At the DFT-r2SCAN level, MnSc2S4 (Imma) shows an E_f of -1.78 eV/atom. According to DFT-r2SCAN, TiGe2N4 (R-3) has an E_f of -0.59 eV/atom. At the DFT-r2SCAN level, ScGa4N5 (Pmn21) shows an E_f of -0.90 eV/atom. According to r2SCAN+rVV10, LaHfSbO6 (P312) has an E_f of -3.00 eV/atom. According to r2SCAN+U+rVV10, PbMnO3 (Fd-3m) has an E_f of -1.53 eV/atom. According to r2SCAN+rVV10, Hf2PNS (P3m1) has an E_f of -1.71 eV/atom. According to r2SCAN+rVV10, ScInSe3 (P63mc) has an E_f of -1.30 eV/atom. According to DFT-r2SCAN, Ba2LaPaO6 (Fm-3m) has an E_f of -3.49 eV/atom. At the DFT-r2SCAN level, Ti2TaVN6 (Pmn21) shows an E_f of -1.14 eV/atom. At the DFT-r2SCAN level, BaY3Si2 (C2/m) shows an E_f of -0.64 eV/atom. According to r2SCAN+U, Na2Cu3O4 (C2/m) has an E_f of -1.08 eV/atom. At the r2SCAN+U level, LuMnO2(BO3) (P-1) shows an E_f of -2.80 eV/atom. At the DFT-r2SCAN level, ordered Mg0.25Zn0.75Se (Pmn21) shows an E_f of -0.99 eV/atom. According to r2SCAN+rVV10, Ti4Te5 (P-1) (no spin) has an E_f of -0.81 eV/atom. At the DFT-r2SCAN level, RuIrO3 (P-1) shows an E_f of -0.89 eV/atom. At the r2SCANh level, KGaTe2 (Fdd2) shows an E_f of -0.85 eV/atom.